1. Cd3Ge2Te3Se2 (R3m): r²SCAN electronic permittivity by r2SCAN 13.88
2. (11-24) Mg3As2I12 surface (P-3): r²SCAN surface energy 0.1 J/m²